Calculated properties

BiSbSe3, atomically thin sheet / revTPSS (remark: doubtful) / E_vac − E_CBM 5.03 eV